Calculated properties

Formula, Space group, System, Method, Longest Po–neighbour distance in the first coordination sphere [Å]
Ge4 Po1 S1 Te2, Fmm2, -, HSE, 3.149
Po1 S2 Sn6 Te3, C2/m, +0.75% uniaxial strain along [010], r²SCAN, 3.203